DFT results

Formula	Symmetry	Case	Theory	Remark	Result
Zr	No. 194	Zn replacing Zr at the I2 fault, (0001) plane,	DFT-r2SCAN	not checked against measurements	E_seg at the site nearest the fault plane, negative for binding -0.111 eV; segregation energy at the lowest-energy site near the fault (negative = bound) -0.145 eV
Ta	No. 229	osmium on the tantalum sublattice at the γus configuration for (110) slip by 1/2[11̄1]	RPBE on r2SCAN geometries	not checked against measurements	E_seg at the site nearest the fault plane, negative for binding 0.294 eV; segregation energy at the lowest-energy site near the fault (negative = bound) 0.012 eV
RuAl	Pm-3m	W on Al's site at the antiphase boundary on (112), with a shift of 1/2[11-1], after sliding sideways from the ideal structure	RPBE on r2SCAN geometries	not checked against measurements; may be too low, as whole planes slid	E_seg at the site nearest the fault plane, negative for binding 0.456 eV; segregation energy at the lowest-energy site near the fault (negative = bound) 0.331 eV
Al	No. 225	Li_Al at the (111) intrinsic stacking fault	PBEsol on rescaled r2SCAN geometries (VASP)	not checked against measurements	E_seg at the site nearest the fault plane, negative for binding 0.001 eV
Ni-terminated δ-Ni₂Si(100) with I substituted for one Si atom 3.1 Å below the surface	-	axes b < a < c	RPBE on rescaled rev-vdW-DF2 geometries	the same calculation in rev-vdW-DF2 missed its lab check on pure metals; metastable, as a structure with a displaced host atom lies lower; reference state: a host atom moved far off its site	seg. energy (ref. like site at depth 3.5 Å, negative favors this site) 0.41 eV
SiC	No. 186	substitutional C on the Si site at the (3,1) single Shockley stacking fault on the (0001) plane, 4H polytype, Zhdanov numbers counted towards the Si face, charge 0	PBEsol on rescaled r2SCAN geometries (VASP)	not checked against measurements	E_seg (site nearest the SF plane vs. bulk k site, negative = bound) 0.025 eV; ΔE_seg (most stable site near the fault vs. bulk cubic site, < 0 if bound) -0.009 eV
Ag	No. 225	lithium on the silver sublattice at the γus configuration for (111) slip by 1/6[112̄]	RPBE on r2SCAN geometries	not checked against measurements	E_seg at the site nearest the fault plane, negative for binding -0.002 eV; segregation energy at the lowest-energy site near the fault (negative = bound) -0.002 eV
TiN	Fm-3m	O on N's site at the top of the slip by 1/2[1-10] on (110)	DFT-r2SCAN	not checked against measurements	E_seg at the site nearest the fault plane, negative for binding -0.383 eV
Ge	No. 227	Hf_Ge at the (111) intrinsic stacking fault, charge 0	r2SCAN (VASP)	not checked against measurements	E_seg at the site nearest the fault plane, negative for binding -0.221 eV; change in fault energy per 1% of sites, estimated for a dilute random solid solution -8.9 mJ/m²
MoSi₂	No. 139	W replacing Mo at a stacking fault with (110) fault plane, with a shift of 1/4[1-11]	RPBE on r2SCAN geometries	not checked against measurements	E_seg at the site nearest the fault plane, negative for binding 0.066 eV; segregation energy at the lowest-energy site near the fault (negative = bound) 0.001 eV
Si	No. 227	Cu interstitial at the (111) coherent twin boundary, charge +1	HSE06 on r2SCAN geometries (VASP)	not checked against measurements	segregation energy at the lowest-energy site in the fault (negative = bound) -0.023 eV
Ir	Fm-3m	Pt on Ir's site at the coherent twin boundary on (111)	RPBE on r2SCAN geometries	not checked against measurements	E_seg at the site nearest the fault plane, negative for binding -0.031 eV